At the HSE06 level, a nanosheet of GeSe (germanium selenide) shows a computed bandgap of 1.28 eV.

At the LDA level, Li2TaNbO6 (space group P4/m) (remark: doubtful: it includes the strain energy of another functional's geometry) shows a formation energy per atom of -2.86 eV per atom.

At the MACE-MPA-0 (machine-learned potential) level, pyrite-type iron ditelluride (space group Pa$\bar{3}$) shows a lowest ω$_{opt}$(Γ) (< 0 if imaginary) of 82.84 cm⁻¹.

At the PBEsol level, CuF (copper(I) fluoride) (space group P6$_{3}$mc) shows a volumetric mass density of 6.177 g/cc, a ⟨d$_{NN}$⟩ of 1.904 Å, a lattice parameter along the a axis of 2.753 Å, a cell parameter along the c axis of 6.762 Å and a F-site bond length averaged over the 4 nearest neighbours of 2.103 Å.

According to MACE-MPA-0 (machine-learned potential), La$_{3}$Sc (space group Imm2) (uniaxial [010] strain of +2.4%) has an energy difference ΔE with respect to the unstrained lattice of 3.230 meV per atom and an applied uniaxial stress (σ > 0 for tension) of 1.225 GPa.

At the PBEsol level, Ga3NPAs (space group Cm) (+2% biaxial strain in the (001) plane, other dimensions held) shows a ⟨d$_{NN}$⟩ of 2.138 Å, a minimum first-shell distance around Ga of 1.971 Å and a longest Ga bond length in the first coordination shell of 2.472 Å.

At the r²SCAN+rVV10 level, Sr$_{2}$ZrPbO$_{6}$ (space group P4mm) shows an average electron effective mass of 0.25 m_0.

At the rev-vdW-DF2 level, ordered Sn$_{0.5}$Ge$_{0.5}$Se$_{0.25}$S$_{0.25}$Te$_{0.5}$ (space group Pm) (+1.5% (001) biaxial strain) (remark: doubtful) shows an energy difference ΔE with respect to the unstrained lattice of 5.206 meV per atom.